One added atom of cadmium in hexagonal tantalum mononitride in P-62m (having taken the site of one N, which it pushed off) was studied in r²SCAN, where its Bader charge of Cd equals -0.50 e, its magnetic moment of Cd equals 0 μB, its relaxation volume equals 23.4 Å³, its shortest Cd-N distance equals 2.14 Å and its shortest Cd-Ta distance equals 2.41 Å.

A vacancy on the Te sublattice complexed with Na at the Cd position in zinc-blende cadmium telluride in F-43m (charge -1, atom: Cd with 1 Cd at 2.87 Å, 3 Te at 2.95 to 3.15 Å and 1 Na at 3.53 Å, 2.1 Å from the defect) was studied in r²SCAN, where its Bader charge of Cd (ground state) equals 0.32 e and its change in the Bader charge of Cd (from the perfect crystal) equals -0.29 e.

Within r²SCAN, Cd diffusing by the vacancy mechanism in hexagonal rhenium in P6₃/mmc (on Re's site, paired with a vacancy of Re) is found to have a Bader charge of Cd (in the lowest state) of 0.02 e, a magnetic moment of Cd (in the lowest state) of 0 μB, a relaxation volume (in the lowest state) of -1.6 Å³ and a shortest Cd-Re distance (in the lowest state) of 2.75 Å.

Cd diffusing interstitially in orthorhombic titanium monosilicide in Pnma (axes b < c < a) was studied in r²SCAN, where its Bader charge of Cd (in the lowest state) equals -0.69 e, its magnetic moment of Cd (in the lowest state) equals 0 μB, its relaxation volume (in the lowest state) equals 27.1 Å³, its shortest Cd-Si distance (in the lowest state) equals 2.39 Å and its shortest Cd-Ti distance (in the lowest state) equals 2.66 Å.

Cd diffusing interstitially in cubic trinickel silicide in Pm-3m was studied in r²SCAN, where its Bader charge of Cd (in the lowest state) equals 0.29 e, its magnetic moment of Cd (in the lowest state) equals 0.01 μB, its relaxation volume (in the lowest state) equals 27.7 Å³, its shortest Cd-Ni distance (in the lowest state) equals 2.55 Å and its shortest Cd-Si distance (in the lowest state) equals 2.68 Å.

Within r²SCAN, Cd diffusing by the vacancy mechanism in hexagonal zirconium diboride in P6/mmm (on Zr's site, paired with a vacancy of Zr) is found to have a Bader charge of Cd (in the lowest state) of 0.71 e, a magnetic moment of Cd (in the lowest state) of 0 μB, a relaxation volume (in the lowest state) of -1.5 Å³, a shortest Cd-B distance (in the lowest state) of 2.47 Å and a shortest Cd-Zr distance (in the lowest state) of 3.03 Å.

Cd diffusing interstitially in orthorhombic nickel monosilicide in Pnma (axes b < a < c) was studied in r²SCAN, where its Bader charge of Cd (in the lowest state) equals 0.21 e, its magnetic moment of Cd (in the lowest state) equals 0 μB, its relaxation volume (in the lowest state) equals 25.3 Å³, its shortest Cd-Si distance (in the lowest state) equals 2.49 Å and its shortest Cd-Ni distance (in the lowest state) equals 2.51 Å.

Cd migration by the vacancy mechanism in NiAl in Pm-3m (on Al's site, paired with a vacancy of Al) was studied in r²SCAN (remark: in the lowest pair an atom of Ni has filled the Al vacancy and left its own site empty), where its Bader charge of Cd (in the lowest state) equals -0.07 e, its magnetic moment of Cd (in the lowest state) equals 0 μB, its relaxation volume (in the lowest state) equals -0.9 Å³, its shortest Cd-Ni distance (in the lowest state) equals 2.58 Å and its shortest Cd-Al distance (in the lowest state) equals 2.78 Å.

Cd migration by the vacancy mechanism in Ta in Im-3m (on Ta's site, paired with a vacancy of Ta) was studied in r²SCAN, where its Bader charge of Cd (at the transition state) equals -0.80 e, its magnetic moment of Cd (at the transition state) equals 0 μB, its relaxation volume (at the transition state) equals -5.8 Å³ and its shortest Cd-Ta distance (at the transition state) equals 2.87 Å.

Within r²SCAN, one added atom of cadmium in orthorhombic zirconium disilicide in Cmcm (having taken the site of one Si, which it pushed off) is found to have a Bader charge of Cd of -0.25 e, a magnetic moment of Cd of 0 μB, a relaxation volume of 21.4 Å³, a shortest Cd-Si distance of 2.42 Å and a shortest Cd-Zr distance of 2.74 Å.

Cd diffusing interstitially in cubic hafnium mononitride in Fm-3m was studied in r²SCAN, where its Bader charge of Cd (in the lowest state) equals -0.92 e, its magnetic moment of Cd (in the lowest state) equals 0 μB, its relaxation volume (in the lowest state) equals 29.5 Å³, its shortest Cd-N distance (in the lowest state) equals 2.03 Å and its shortest Cd-Hf distance (in the lowest state) equals 2.46 Å.

One added atom of cadmium in cubic zirconium monocarbide in Fm-3m (having taken the site of one C, which it pushed off) was studied in r²SCAN, where its Bader charge of Cd equals -0.41 e, its magnetic moment of Cd equals 0 μB, its relaxation volume equals 28.3 Å³, its shortest Cd-C distance equals 2.51 Å and its shortest Cd-Zr distance equals 2.61 Å.